DFT results

r²SCAN run on HfPtCu (Cmcm) (remark: metallic, and in good metals electrons carry most of the heat) finished: ratio of bulk modulus to shear modulus = 2.70, longitudinal speed of sound = 4.31 km/s, sound velocity v_T (shear mode) = 2.15 km/s, mean sound velocity v_m = 2.41 km/s, characteristic Debye temperature Θ = 282 K, glass limit of κ_lat = 0.74 W m⁻¹ K⁻¹